* the transition state in the aqueous cleavage of the Al-O bond of Al(OH)F(H2O)-OAl(OH)2(H2O) (a cluster model of Al2O3) by water, 3 further explicit waters, in pure water, hydrolysis; at this point: Al-O breaks and H transfer: B3LYP-D4/C-PCM Al–O_LG distance (LG: leaving group) 2.666 Å, imaginary frequency magnitude 89 1/cm
* the intermediate in the aqueous cleavage of the Al-O bond of AlF2(H2O)-OAl(OH)2(H2O) (a cluster model of Al2O3) by H3PO4, 3 further explicit waters, etchant at 1 mol/L, a path on which the metal first binds the new group; at this point: with the bond whole and a new group other than water on the metal: B3LYP-D4/C-PCM Al–O_LG distance (LG: leaving group) 1.919 Å
* TS1 for Al–O bond cleavage in Al(OH)F(H2O)-OAl(OH)2(H2O) (Al2O3 cluster model) by aqueous HF2⁻, 3 further explicit waters, etchant at 1 mol/L, a path on which the metal first binds the new group; at this point: Al-F forms and H transfer: B3LYP-D4/C-PCM Al–O_LG distance (LG: leaving group) 1.875 Å, imaginary frequency magnitude 68 1/cm, d(Al–F) of the forming bond 2.650 Å, forming bond–leaving group bond angle 76 degrees
* gaseous Al(acac)⁻, doublet, anion of: (acetylacetonato)aluminium: ωB97X-D3(BJ) distance between the central Al atom and a coordinating O atom 1.818 Å, bond angle ∠(O–Al–O) 97 degrees
* reactant complex of the gas-phase reaction Al(CH3CH(CH3)O)(CH3)2 + Si(NH2)4 → Al(CH3)2(NH2) + Si(NH2)3(OCH(CH3)2), singlet; second reactant: a molecular model of an amino group; surface modeled: silicon nitride: ωB97X-D3(BJ) scissile Al–O bond distance 1.75 Å, Mayer bond order (MBO) of the Al–O bond cleaved during the reaction 0.93, scissile Si–N bond distance 1.80 Å, Mayer bond order (MBO) of the Si–N bond cleaved during the reaction 0.92, Al–N distance (bond formed in the reaction) 2.05 Å, MBO of the Al–N bond that forms in the reaction 0.55
* transition state in the aqueous cleavage of the Al-O bond of [AlF2(H2O)3-OH2]⁺ by water, 3 further explicit waters, in pure water, water exchange; at this point: Al-O breaks: B3LYP-D4/C-PCM Al–O_LG distance (LG: leaving group) 2.917 Å, imaginary frequency magnitude 79 1/cm
* the product complex of the gas-phase ligand exchange Rh(acac)(cod) + Al(CH3)3 → Rh(CH3)(cod) + Al(acac)(CH3)2, singlet; acac: acetylacetonate, cod: 1,5-cyclooctadiene: ωB97X-D3(BJ) Al–O distance (bond formed in the reaction) 1.85 Å, MBO of the Al–O bond that forms in the reaction 1.35
* gas-phase proton-transfer reaction Al(CH3)2Cl + CH3OH → Al(CH3O)(CH3)2 + HCl: ωB97X-D3(BJ) new Al–O bond length in the first product 1.70 Å, Mayer bond order of the first product's new aluminum–oxygen bond 1.14, net atomic charge of Al in the first product by Hirshfeld partitioning 0.62 e, H–Cl internuclear separation for the new bond in the second-listed product 1.28 Å, MBO of the newly formed H–Cl bond in product 2 0.99
* second TS in the aqueous Al-O bond-breaking reaction between HF and the Al(OH)F(H2O)-OAl(OH)2(H2O) cluster model of Al2O3, 3 further explicit waters, etchant at 1 mol/L, a path on which the metal first binds the new group; at this point: Al-O breaks: B3LYP-D4/C-PCM Al–O_LG distance (LG: leaving group) 2.841 Å, imaginary frequency magnitude 87 1/cm
* gas-phase reaction Al(CH3CH(CH3)O)(CH3)2 + cyclo[OSiH2OSiH2] → Al(OSiH2OSiH2OCH(CH3)2)(CH3)2, second reactant: a molecular model of a siloxane ring of two Si; surface modeled: silica: ωB97X-D3(BJ) Al–O interatomic distance for the bond that reacts in the first reactant 1.70 Å, MBO of the reacting Al–O bond in reactant 1 1.14, Hirshfeld partial charge on the Al atom of the first reactant 0.61 e, d(Si–O) of the reacting bond in the second reactant 1.68 Å, Mayer's bond order for the reacting silicon-oxygen bond in the second-listed reactant 1.06, Hirshfeld charge of the reacting Si atom in the second reactant 0.5 e
* gaseous Al(O2CH), name: (formato)aluminium: ωB97X-D3(BJ) distance between the central Al atom and a coordinating O atom 2.032 Å, bond angle ∠(O–Al–O) 65 degrees
* transition state of the gas-phase reaction Al(CH3CH(CH3)O)(CH3)2 + SiH3NHSiH3 → Al(N(SiH3)2)(CH3)2 + CH3CH(CH3)OH, singlet path; second reactant: a molecular model of an imide bridge; surface modeled: silicon nitride: ωB97X-D3(BJ) r(Al–O) for the bond being broken 1.87 Å, Mayer bond order (MBO) of the Al–O bond being broken 0.68, r(H–N) for the bond being broken 1.31 Å, Mayer bond order (MBO) of the H–N bond being broken 0.41, bond-forming Al···N distance 1.98 Å, Mayer bond index for the forming Al-N bond 0.57
* the gas-phase reaction Al(CH3CH(CH3)O)(CH3)2 + Si(OH)2(OSiH3)2 → Al(OSi(OH)(OSiH3)2)(CH3CH(CH3)O)(CH3) + CH4, second reactant: a molecular model of a geminal silanol; surface modeled: silica: ωB97X-D3(BJ) (remark: the new group bends back onto the metal, which a surface may not allow) new Al–O bond length in the first product 1.71 Å, Mayer bond order of the first product's new aluminum–oxygen bond 1.06, net atomic charge of Al in the first product by Hirshfeld partitioning 0.58 e